First-principles data

In4Al2PSb5 in P3m1, trigonal; GAM; lowest optical phonon at the zone centre (negative if imaginary): 24.42 cm⁻¹
barium aluminum niobate in Fm-3m, cubic; DFT-PBEsol; lowest optical phonon at the zone centre (negative if imaginary): 134.2 cm⁻¹; mean electronic relative permittivity: 4.947; long-wavelength refractive index (mean over directions): 2.224; birefringence (extraordinary less ordinary index): 0.000
Rb3PSe4 in I-43m, cubic; PET-OMAD-S (machine-learned potential); lowest optical phonon at the zone centre (negative if imaginary): 42.02 cm⁻¹
yttrium hypocarbide electride, -0.8% biaxial strain in the (0001) plane; DFT-PBEsol; lowest optical phonon at the zone centre (negative if imaginary): 136.8 cm⁻¹
BeCd2S2Se in Imm2, orthorhombic; vdW-DF2; lowest optical phonon at the zone centre (negative if imaginary): 43.29 cm⁻¹
CsCaInBr2Cl4 in C2; DFT-PBEsol; lowest optical phonon at the zone centre (negative if imaginary): 27.11 cm⁻¹; mean electronic relative permittivity: 2.758; long-wavelength refractive index (mean over directions): 1.661
B1 barium monotelluride, -0.75% biaxial strain in the (001) plane; DFT-PBEsol; lowest optical phonon at the zone centre (negative if imaginary): 93.29 cm⁻¹; mean lattice thermal conductivity at 300 K: 8.615 W/(m K); lattice thermal conductivity across the c axis at 300 K: 9.050 W/(m K); lattice thermal conductivity along the c axis at 300 K: 7.745 W/(m K); mean lattice thermal conductivity at 300 K with a single isotope of each element: 8.851 W/(m K)
Sr2Cu2Ga in Immm, orthorhombic; DFT-PBEsol; lowest optical phonon at the zone centre (negative if imaginary): 88.69 cm⁻¹
stannite-type CuMn2InSe4 in I-42m, tetragonal; MACE-MPA-0+D3(BJ) (machine-learned potential); lowest optical phonon at the zone centre (negative if imaginary): 45.06 cm⁻¹
LiSbAs2 in I-42d; DFT-PBEsol; lowest optical phonon at the zone centre (negative if imaginary): 20.91 cm⁻¹
ZnCrF6 in R-3, rhombohedral, +2.4% uniaxial strain along [0001]; HISS; lowest optical phonon at the zone centre (negative if imaginary): 93.47 cm⁻¹
BeHg2STe2 in P3m1; DFT-PBEsol; lowest optical phonon at the zone centre (negative if imaginary): -50.17 cm⁻¹
V2Sn in I4/mmm, tetragonal, +2% biaxial strain in the (100) plane; PET-OMat-S (machine-learned potential); lowest optical phonon at the zone centre (negative if imaginary): 161.5 cm⁻¹
RbGdIn2I6 in R3, rhombohedral; DFT-HSE06; lowest optical phonon at the zone centre (negative if imaginary): 24.57 cm⁻¹
half-Heusler LuPdBi; optB86b-vdW+U; lowest optical phonon at the zone centre (negative if imaginary): 115.1 cm⁻¹
Ti3Nb3C4Si2 in P3m1, trigonal; DFT-PBEsol; lowest optical phonon at the zone centre (negative if imaginary): 80.27 cm⁻¹; resistivity from phonons at 300 K (in the basal plane): 19.24 μΩ cm; resistivity from phonons at 300 K (along c): 54.52 μΩ cm; electron-phonon coupling constant λ: 0.388; electrons' mean free path at 300 K: 7.984 nm
Na2LaBiTeS3 in Pm, monoclinic, +1% uniaxial strain along [001], other dimensions held; DFT-r2SCAN; lowest optical phonon at the zone centre (negative if imaginary): 49.42 cm⁻¹; mean electronic relative permittivity: 6.691; long-wavelength refractive index (mean over directions): 2.587
pyrite-type tin(IV) oxide in Pa-3, cubic, -0.5% uniaxial strain along [111]; PET-MAD-S 1.6 (machine-learned potential); lowest optical phonon at the zone centre (negative if imaginary): 108.1 cm⁻¹
Au2Sn3In in P-6m2, hexagonal; SevenNet-l3i5 (machine-learned potential); lowest optical phonon at the zone centre (negative if imaginary): 11.47 cm⁻¹
ScAg4Al in F-43m, cubic, on the lattice of ScCu4Al; DFT-PBEsol; lowest optical phonon at the zone centre (negative if imaginary): -107.2 cm⁻¹
half-Heusler ZrRuTe, +1.6% uniaxial strain along [111]; N12; lowest optical phonon at the zone centre (negative if imaginary): 181.7 cm⁻¹
BaCaAg4Si4 in Cmmm, orthorhombic; DFT-PBEsol; lowest optical phonon at the zone centre (negative if imaginary): 73.51 cm⁻¹
Zn2STe in R3m, rhombohedral; DFT-r2SCAN; lowest optical phonon at the zone centre (negative if imaginary): 36.75 cm⁻¹
cubic perovskite BaCrO3 in Pm-3m; DFT-r2SCAN (remark: not the ground state; doubtful); lowest optical phonon at the zone centre (negative if imaginary): -64.94 cm⁻¹
MnSbO2I in P21/m, monoclinic, on the lattice of CdSbO2I; DFT-HSE06; lowest optical phonon at the zone centre (negative if imaginary): 38.61 cm⁻¹
C5Si3 in Cm, monoclinic; PET-OMAD-S (machine-learned potential); lowest optical phonon at the zone centre (negative if imaginary): 264.9 cm⁻¹
KLiO2 in P63/mmc, hexagonal; DFT-r2SCAN; lowest optical phonon at the zone centre (negative if imaginary): -73.85 cm⁻¹; mean electronic relative permittivity: 2.594; long-wavelength refractive index (mean over directions): 1.611; birefringence (extraordinary less ordinary index): 0.157
NaMoGa2F6 in Fm-3m, cubic; DFT-HSE06; lowest optical phonon at the zone centre (negative if imaginary): -91.85 cm⁻¹
La2CoNiO6 in R-3, +2.4% shear strain between [11-20] and [1-100]; DFT-r2SCAN; lowest optical phonon at the zone centre (negative if imaginary): 68.80 cm⁻¹
MgPb2I6 in C2/m, monoclinic, +3% uniaxial strain along [010], other dimensions held; r²SCAN+D3(BJ); lowest optical phonon at the zone centre (negative if imaginary): 15.20 cm⁻¹
InGa2AlO6 in R-3, +1.5% biaxial strain in the (0001) plane, other dimensions held; DFT-r2SCAN; lowest optical phonon at the zone centre (negative if imaginary): 115.0 cm⁻¹; mean electronic relative permittivity: 3.801; long-wavelength refractive index (mean over directions): 1.950; birefringence (extraordinary less ordinary index): -0.171
C2H6Zn in P21/c, at 1 GPa; r²SCAN+D3(BJ); lowest optical phonon at the zone centre (negative if imaginary): 60.51 cm⁻¹